According to r²SCAN, rhombohedral La1 Pd2 Si1 in R3̄m (same cell size and shape as LaPd₂Ga) has a density of states within about 0.2 eV of the Fermi level of 0.550 states/eV per atom and a mean Fermi velocity of 5.405 10⁵ m/s.
According to TM, orthorhombic Cu2 Ge1 Hg1 Se2 Te2 in Fmm2 has a density of states within about 0.2 eV of the Fermi level of 0.084 states/eV per atom.
According to HSE, BaMg2Cu2 in I4/mmm (+1.5% uniaxial strain along [001], other dimensions held) has a density of states within about 0.2 eV of the Fermi level of 0.462 states/eV per atom, an energy relative to the unstrained cell of 0.786 meV/atom and a uniaxial stress, positive in tension of 0.728 GPa.
According to OFR2, ZrAgAl in I4mm has a density of states within about 0.2 eV of the Fermi level of 0.468 states/eV per atom and a mean Fermi velocity of 4.565 10⁵ m/s.